Compound; Symmetry; Functional; Bulk modulus B [GPa]
Ag18PdN6Se5O18; P1, triclinic; r2SCAN; 58
ZnGeAsP; Cc, monoclinic; r2SCAN+rVV10; 80
Cu2C5NH12Br3; P-1, triclinic; r2SCAN+rVV10; 16
LaNbSi; P4/nmm, tetragonal; r2SCAN; 71